Simulation summary

According to DFT-HSE06, LaRu2SiAs (I4mm) has a calculated band gap of 0.0 eV.